rev-vdW-DF2 on r2SCAN+rVV10 geometries gives Pt adatom on free-standing monovacancy graphene (one C atom missing) (remark: the same calculation in r2SCAN+rVV10 missed its lab check) a binding energy (at its deepest site, against the free atom, positive if bound) of 7.41 eV, an energy relative to the free atom (at the transition state for passing through) of -4.18 eV, an energy relative to an adatom on the pristine sheet (at its deepest site) of -5.55 eV and an energy relative to an adatom on the pristine sheet (at the transition state for passing through) of -2.33 eV. B2GP-PLYP-D3(BJ)//ωB97X-D3(BJ) predicts that the gas-phase dissociative electron attachment e⁻ + Ga(acac)2 → Ga(acac) + acac⁻ (acac: acetylacetonato) (remark: not checked against measurements) has a thermochemical threshold energy at 0 K of -0.74 eV. r2SCAN meta-GGA gives interstitial Ta in 4H-SiC in P63mc (net spin 0 μB at charge +1 and 1 μB at charge 0) a mass-weighted displacement ΔQ between the charge states (+1/0) of 3.47 amu^½ Å and a largest displacement of an atom between the charge states (+1/0) of 0.41 Å. rev-vdW-DF2 predicts that Ru(OH) adsorbate on RuAl(100), Al-terminated (remark: this method missed its lab check) has a formation energy (against Ru(s), H2O(g) and H2(g)) of 0.63 eV. ωB97M-V//ωB97X-D3(BJ) gives gaseous RuMeF3 (name: trifluoro(methyl)ruthenium) (remark: not checked against measurements) an anion vertical detachment energy of 4.04 eV. transition-state theory on rev-vdW-DF2//r2SCAN+rVV10 predicts that the reaction OH* + benzotriazole → C6H4N3* + H2O on amorphous HfO₂ with 6.7 OH/nm² (supercell area 1.19 nm², p_gas = 10 Pa) (remark: not checked against measurements; one patch of a glass that a learned potential made; other bonds change too) has a Arrhenius activation energy of desorption of the gaseous product (250 °C) of 1.71 eV and a log10 of the rate constant of desorption of the gaseous product in s⁻¹ (250 °C) of 0.3. transition-state theory on r2SCAN+rVV10 predicts that the reaction O-H* + AlMe2(OiPr) → O-AlMe(OiPr)* + CH4 (AlMe2(OiPr) = isopropoxodimethylaluminium) at a full inhibitor layer of acetylacetone (enol) (bound by Hacac + OH* → C5H7O2* + H2O; 3.6 per nm²), less one molecule per cell, on amorphous Al₂O₃ with 7.2 OH/nm² (supercell area 1.11 nm², p_gas = 10 Pa) (remark: not checked against measurements; one patch of a glass that a learned potential made; the slab has a lower form; with estimated vibrations) has a log10 of the net rate per site in s⁻¹, ignoring competing reactions (150 °C) of 2.3, a log10 of the net rate per site in s⁻¹, ignoring competing reactions (250 °C) of 1.4 and a log10 of the net rate per site in s⁻¹, ignoring competing reactions (350 °C) of 0.8. r2SCAN meta-GGA predicts that Cl substituting for Si at the (103)[010] symmetric tilt grain boundary in C11b WSi2 (one solute atom per 1.00 nm²) (remark: not checked against measurements) has a Rice-Wang change in the work of separation per solute atom (negative if embrittling) (solute at its most stable site on either fracture surface) of -4.62 eV, a change in the work of separation per area (solute at its most stable site on either fracture surface) of -0.74 J/m² and a free-surface segregation energy from a substitutional site in bulk WSi2 (negative if bound) (solute at its most stable site on either fracture surface) of -6.26 eV. HSE06 hybrid DFT predicts that In on Zn's site in ZnTe in F-43m (remark: this method missed its lab check) has a highest stable charge of 1 e and a lowest stable charge of -1 e. r2SCAN on HSE06 geometries predicts that the S(O) defect in Ga1 In1 O4 Zn1 in P2/m (Ga and Zn ordered in rows, charge +1, spin 1/2, on the O site with 2 Ga and 2 Zn at a mean 2.03 Å, about Cs symmetry, nucleus: S with 2 Ga at 2.25 Å and 2 Zn at 2.27 to 2.46 Å, part of the defect and with the most spin) (remark: this charge is never the stable one) has a quadrupole coupling eQVzz/h of ³³S of -19.7 MHz and a net spin on the atom (in its Voronoi cell) of 0.480 electrons. ωB97M-V//ωB97X-D3(BJ) gives gaseous GeMeCl (name: chloro(methyl)germanium) a Ge 4p share of the extra electron's orbital in the relaxed anion of 90 %, a Cl 3p share of the extra electron's orbital in the relaxed anion of 5 % and a root-mean-square radius of the extra electron's orbital in the relaxed anion of 2.0 Å. r2SCAN meta-GGA predicts that the Cᵢ defect in beta-Si₃N₄ (total magnetic moment 0 μB for q = +2 and 1 μB for q = +1) (remark: such values missed their lab check) has a relaxation energy (charge +2, from the geometry of charge +1) of 0.87 eV, a Huang Rhys factor (charge +2, from the geometry of charge +1) of 19, an effective phonon energy (charge +2, along the +2/+1 configuration coordinate) of 39 meV, a relaxation energy (charge +1, from the geometry of charge +2) of 1.48 eV, a Huang Rhys factor (charge +1, from the geometry of charge +2) of 29 and an effective phonon energy (charge +1, along the +2/+1 configuration coordinate) of 47 meV. r2SCAN+rVV10//rev-vdW-DF2 predicts that the reaction Ru(tmm)(CO)3(g) + CH3OH(g) → Ru(s) + CH3C(CH2)CH3(g) + HCHO(g) + 3 CO(g) (tmm: trimethylenemethane) (remark: this method missed its lab check, putting depositions too far uphill) has an electronic reaction energy of 2.70 eV, a reaction free energy with each gas at 1 bar (200 °C) of 0.29 eV, a reaction free energy with each gas at 1 bar (300 °C) of -0.16 eV and a reaction free energy with each gas at 1 bar (400 °C) of -0.61 eV. r2SCAN meta-GGA predicts that H_i defect in amorphous Ga-Zn oxide, cation ratio Ga:Zn = 1:2 (156-atom supercell, sample 5, EF at the CBM, referenced to ½H₂) (remark: a learned potential made the glass; the activation energy is too high, to judge by measurements) has a lowest formation energy plus long-range migration barrier (charge +1) of 0.57 eV. transition-state theory on HSE06-D3(BJ)//r2SCAN+rVV10 gives the reaction SiH2Cl2(g) → SiH2Cl* + Cl* (dissociative adsorption) at the two atoms of one dimer (bare Si and bare Si) on Si(001)-2×1 with H background coverage around the reaction site and one Ga atom just beneath that site (in-plane supercell area 2.36 nm²) (remark: r2SCAN+rVV10 missed its lab check on barriers) a log10 of the rate of crossing the barrier in s⁻¹ (from the gas at 1 Torr, per free site, 400 °C) of 1.5, a log10 of the rate of crossing the barrier in s⁻¹ (from the gas at 1 Torr, per free site, 600 °C) of 1.6, a log10 of the rate of crossing the barrier in s⁻¹ (from the gas at 1 Torr, per free site, 800 °C) of 1.7, a log10 of the rate of crossing the barrier in s⁻¹ (from the gas at 1 Torr, per free site, 1000 °C) of 1.8, a log10 of the rate constant of crossing the barrier in s⁻¹ (from the adsorbed state, 400 °C) of 8.4 and a log10 of the rate constant of crossing the barrier in s⁻¹ (from the adsorbed state, 600 °C) of 9.2. rev-vdW-DF2 gives CH₃C adspecies on the Si termination of tetragonal MoSi₂(112) a net Bader charge on the adsorbate of -1.59 e, a work function change on adsorption (one adsorbate per 1.24 nm²) of -0.19 eV and a highest harmonic wavenumber of the adsorbate of 2977 cm-1. HSE06 ΔSCF on r2SCAN geometries predicts that the nearest metal to an H on metal at an O vacancy holding one H (charge -1; with two electrons trapped on metals) in amorphous In-Ga-Zn oxide (In:Ga:Zn = 4:2:3) (remark: not checked against measurements; a learned potential made the glass; most sites may ionize in a larger cell; some sites include a lasting rearrangement of the glass; most sites are probably less stable than at charge +1) has a scatter (1σ) of the core-level In 3d binding-energy shift (over 5 sites where that is In) of 0.33 eV. ωB97M-V/C-PCM//B3LYP-D4 with no outer waters and a literature proton hydration energy gives the aqueous half-reaction [WO(OH)3(H2O)2] + e⁻ ⇌ [W(OH)5(H2O)]⁻ (remark: the same calculation in ωB97M-V/SMD missed its lab check) a standard reduction potential vs SHE of -1.34 V. r2SCAN meta-GGA predicts that polar o-HfO₂ with 3.12% of the cations replaced by Ba and 1.56% of the O sites left vacant as compensation (uniform cation-plane-crossing switching path through Pbcm (oxygen crosses), (111) film, ε_biax = -2%, one quasirandom Hf₃₁BaO₆₃ cell) (remark: not checked against measurements) has a switching barrier of 150.6 meV per formula unit, an energy of the reversed state relative to the start, with the dopants left in place of -5.2 meV per formula unit and a spontaneous polarization (half the charge switched along c) of 64.1 μC/cm². DD-RSH-CAM predicts that interstitial Mg in GeAsSe in Pnna (remark: this charge state isn't settled) has a distance from the Mg atom to its nearest neighbour, Se (charge +2) of 2.56 Å, a distance from the Mg atom to its nearest neighbour, Se (charge 0) of 2.57 Å and a distance from the Mg atom to its nearest neighbour, Se (charge -2) of 2.58 Å. DFT (PBEsol) predicts that wurtzite AlN with Zn on 12.5% of the cation sites and compensating vacancies on 4.17% of the N sites (stress-free, one quasi-random Al42Zn6N46 cell) has a static permittivity perpendicular to c (at fixed strain) of 8.50 and a static permittivity along c (at fixed strain) of 10.30. r2SCAN meta-GGA gives interstitial H near the interface of SiO2 on Si0.75Ge0.25(110) strained to Si (5.2 Å into the amorphous SiO2 from interface 2, bonded to 1 O at charge +1, bonded to 1 Si at charge -1) (remark: one site in one model; a metastable level in HSE06; the same calculation in HSE06 missed its lab check) a transition level above valence band of Si0.75Ge0.25 (0/-1) of 0.12 eV. ωB97M-V//PBE0-D3(BJ) predicts that the gas-phase reaction SiH2I2 + HF → SiHFI2 + H2 (remark: not checked against measurements; the barrier from the reactants' complex may be much higher) has an activation enthalpy at 298 K (one step, from separated reactants) of 128.4 kJ/mol, a Gibbs energy of activation at 298 K and 1 bar (one step, from separated reactants) of 167 kJ/mol, a Gibbs energy of activation at 500 K and 1 bar (one step, from separated reactants) of 194 kJ/mol and a Gibbs energy of activation at 700 K and 1 bar (one step, from separated reactants) of 221 kJ/mol. r2SCAN+rVV10 predicts that Hf₀.₂₅Zr₀.₇₅O₂:Y (12.5 cat%) in the monoclinic P21/c phase with compensating V_O on 3.12% of sites (relaxed lattice parameters and positions (zero stress), one Zr₂₁Hf₇Y₄O₆₂ SQS, no configurational averaging) (remark: not checked against measurements) has a mean optical permittivity of 4.64. r2SCAN on HSE06 geometries predicts that the C(Si)–Vac(Si) pair in diamond cubic Si (charge -1, spin 1/2, about Cs symmetry, nucleus: Si with 3 Si at 2.33 to 2.34 Å, with the most spin) has a net spin on the atom (in its Voronoi cell) of 0.530 electrons. r2SCAN+rVV10 with PBEsol's Born charges and ε∞ predicts that Sn-substituted perovskite SrTiO₃ (7 Sn on Ti sites per 8 formula units) (one stress-free quasi-random supercell, space group: P1̄, pseudocubic axes: a ≤ b ≤ c, single domain, temperature: 0 K, strain: fixed) (remark: this method missed its lab check; omits the quantum motion that keeps real SrTiO3 non-polar) has a lowest principal static permittivity of 18.7, a middle principal static permittivity of 19.9 and a highest principal static permittivity of 23.0. DFT-LDA predicts that wurtzite GaN with In on 8.33% of the cation sites ((0001) film at -2% biaxial strain, one quasi-random Ga44In4N48 cell) (remark: the same calculation in HSE06 missed its lab check) has a calculated band gap (counting any defect levels) of 1.9 eV. HSE06 hybrid DFT predicts that missing oxygen atom in amorphous In-Ga oxide with an In-to-Ga atomic ratio of 2:1 (structure 8, 180 atoms per cell) (remark: a learned potential made the glass; not checked against measurements; the RPA puts such levels lower in energy) has a transition level below conduction band (+2/0, between each charge's most stable site) of -0.61 eV. r2SCAN meta-GGA gives Nb segregated to the coincidence interface between Mo(110) and Ru(0001) (substituting on the most open Mo site, one solute atom per 1.05 nm², matched at 15:16 surface cells, rotated by 24.7°, Ru strained by 3% and 0.9%) (remark: not checked against measurements; an idealized interface, with no sites tried inside the Ru) a segregation energy from a substitutional site in bulk Mo (negative if bound) of -0.08 eV. DFT (PBEsol) gives Pb1 Sr1 in Cmcm (r2SCAN-optimized geometry with lattice parameters c < a < b) a mean Fermi velocity of 5.80 ×10⁵ m/s. PBEsol on r2SCAN geometries gives an O vacancy (1.3 Å outside the electrode's outer plane that the polarization points away from; nearest its centre are Ti at 2.1 Å, Ti at 2.1 Å and Zr at 2.2 Å) in a stack of orthorhombic-phase Hf₀.₅Zr₀.₅O₂ with TiN(111) top and bottom electrodes and 5.6 O atoms added per nm² (remark: atoms' shifts narrowly missed their lab check; one small model of the interface; the oxide has a head-to-head domain wall) an initial-state N 1s binding-energy shift caused by the defect (mean over 2 atoms 3.0 Å from the defect's centre) of -0.06 eV, an initial-state O 1s binding-energy shift caused by the defect (one atom 3.1 Å from the defect's centre) of 0.04 eV, an initial-state O 1s binding-energy shift caused by the defect (one atom 3.2 Å from the defect's centre) of 0.04 eV, an initial-state Zr 3d binding-energy shift caused by the defect (one atom 3.2 Å from the defect's centre, the lower in value of 2 sorts there) of -0.12 eV and an initial-state Zr 3d binding-energy shift caused by the defect (one atom 3.2 Å from the defect's centre, the higher in value of 2 sorts there) of -0.05 eV. rev-vdW-DF2 predicts that the reaction Al(CH3CH(CH2)CH3)(N(CH3)2)* → Al(N(CH3)2)* + CH3CH(CH2)CH3* on Al/Sc-terminated Al3Sc(111) (remark: this method puts whole depositions too far uphill) has a reaction energy (each species adsorbed separately) of 0.66 eV.